Computed values

a free-standing (112) film of 8 cation layers cut from tetragonal (P42/nmc) Hf0.5Zr0.5O2 (indexed on a 3.6 × 3.6 × 5.2 Å cell, Hf and Zr in alternate planes, with 1 × (O replaced by 2 Cl) on each face per 37 Å² cell) was studied in r2SCAN+rVV10 (remark: not checked against measurements; it may have no barrier to the lower form; only metastable), where its magnitude of the in-plane cation–anion polar displacement at the film center equals 0.024 Å and its magnitude of the out-of-plane cation–anion polar displacement at the film center equals 0.003 Å.